Q: What does r²SCAN ΔSCF give for an O atom (neighbours Zn at 1.94 Å (which has 4 O), In at 2.05 Å (4 O), In at 2.14 Å (5 O); 2.69 Å from the defect) at an O vacancy holding one H (charge +1; as H on metal; the missing O was bonded to 3 In; nearest metals In at 2.0 Å, In at 2.2 Å, In at 2.3 Å, Ga at 3.2 Å and Zn at 3.6 Å) in amorphous InGaZnO4 with a low mass density of 4.75 g cm⁻³ (remark: not checked against measurements; a learned potential made the glass; without the cell's charged background, about 0.2 eV higher per unit of positive charge)?
A: The core-level O 1s binding-energy shift (relative to its element's mean in the defect-free film) is -0.07 eV.